Simulation summary

Ca2Pt3ZnSi4 [C222], Ge_Si defect (site 1 of 3), 1 in 12 by DFT-HSE06 -> electronic DOS in a window of about ±0.4 eV centered on the Fermi energy 0.321 states/eV per atom